Calculated properties

According to DFT (r2SCAN), Si: the Si(001) surface with 2 Cl and 2 H added, structure f8907c has an energy from the start of -1.98 eV. According to DFT (r2SCAN), InSe: monolayer InSe with 2 O and 1 H added, and 1 In and 1 Se removed, structure b2472d has an energy from the start of -0.38 eV. According to PBEsol, CdTe: CdTe with 2 Cl added and 3 Te removed, in charge state +2, structure 270135 has an energy from the start of -0.44 eV. According to PBEsol, HfO2: monoclinic HfO2 with 1 F and 2 H added, and 1 O removed, in charge state +1, structure 2c8da3 has an energy from the start of 0.29 eV. At the PBEsol level, In2O3: In2O3 with 1 Ga, 1 Sn and 1 H added, and 2 In and 1 O removed, in charge state +2, structure adae2e shows an energy from the start of -0.68 eV. At the PBEsol level, Al2O3: α-Al2O3 with 1 C and 2 H added, structure 7e07cb shows an energy from the start of -0.03 eV. At the DFT (r2SCAN) level, MgO: MgO with 1 C and 2 H added, and 1 Mg removed, in charge state +2, structure 1e2c2c shows an energy from the start of -6.57 eV. According to DFT (r2SCAN), SiC: 4H-SiC with 3 C added, in charge state +1, structure 598f6d has an energy from the start of -1.71 eV. At the DFT (r2SCAN) level, GaN: GaN with 2 Mg, 1 O and 2 H added, and 2 Ga and 1 N removed, in charge state −1, structure 434a8d shows an energy from the start of -3.01 eV. At the DFT (r2SCAN) level, TiN: the TiN(001) surface with 2 O, 1 W and 3 H added, structure db5776 shows an energy from the start of -9.75 eV. According to DFT (r2SCAN), WS2: monolayer WS2 with 1 S and 3 H added, structure f57de7 has an energy from the start of -2.05 eV. At the DFT (r2SCAN) level, MoS2: monolayer MoS2 with 2 O and 2 H added, and 2 S removed, structure 6eaf90 shows an energy from the start of -3.71 eV. According to PBEsol, ZrO2: monoclinic ZrO2 with 1 C and 2 Si added, and 2 Zr removed, structure 7b9678 has an energy from the start of 0.40 eV. According to PBEsol, Ge: germanium with 1 B, 1 C and 1 H added, and 2 Ge removed, structure 2be6c8 has an energy from the start of 0.70 eV. According to DFT (r2SCAN), Cu: the Cu(100) surface with 1 Cu, 1 O and 1 H added, structure 645766 has an energy from the start of -1.18 eV. At the PBEsol level, Ru: the Ru(0001) surface with 1 C, 2 N and 2 H added, structure 4aa50f shows an energy from the start of -0.20 eV.